Calculated properties

RuNiCuGa intermetallic in F4̄3m, no. 216 by HISS (remark: without LO-TO splitting) => top zone-centre optical mode 254 cm^-1
titanium tin platinum sulfide TiSnPtS₆ in R3, no. 146, biaxial ε∥ = +1.2%, (0001) plane by rVV10 => computed smallest direct gap 0.763 eV
magnesium manganese oxide Mg₂Mn₃O₈ in P6₃mc, no. 186 by HISS (remark: doubtful: the cells may differ in a second way, such as a distortion that only some of them made, so their differences needn't come from the stated change) => mean atomic volume 10.0 A^3/atom
MnP-type TeZr by optB86b-vdW => formation energy per atom -0.92 eV per atom
calcium ruthenium antimonide CaRu₂Sb₂ in I4/mmm, no. 139 by MS-PBEl => mean atomic volume 21.7 A^3/atom
BN₃Ti₄ in Pm3̄m, no. 221 by PBEsol => formation energy per atom -1.60 eV per atom
ordered Mg₀.₇₅Zn₀.₂₅O in Cmmm, no. 65, biaxial ε∥ = -1%, (001) plane by r²SCAN => mean atomic volume 9.2 A^3/atom
B2 AlY by LDA (remark: without LO-TO splitting) => top zone-centre optical mode 241 cm^-1
W2InSi3 in P4mm by HSE06 => density of states N(E) averaged over approximately EF ± 0.2 eV 0.293 states/eV per atom
iron carbide FeC₂ in Pmmn, no. 59 by RPA@PBEsol (remark: doubtful: it includes the strain energy of another functional's geometry) => formation energy per atom 0.57 eV per atom
Bi₂O₄Sr₃Te₂ in R3̄m, no. 166 by rVV10 => frequency of the lowest Γ-point optical mode (negative values denote imaginary frequencies) 18.11 cm^-1
ordered Hf₀.₂₅Zr₀.₇₅O₂ in I4̄2m, no. 121 by PBEsol => bulk modulus K 194 GPa
NaAgGa2Te4 in I-4 by HSE06 => highest Gamma-point phonon wavenumber of the calculated cell 207.3 cm^-1
MgAg2GeSe4 in I-42m by r2SCANh => computed VBM–CBM gap 1.21 eV
MoPt2-type Pt₂W, at 12 gigapascals by HSE06 => mean atomic volume 14.5 A^3/atom
ordered In₀.₂Ga₀.₈P₀.₄As₀.₆ in R3m, no. 160 by PBEsol+D3(BJ) (remark: doubtful: it includes the strain energy of another functional's geometry) => formation energy per atom -0.25 eV per atom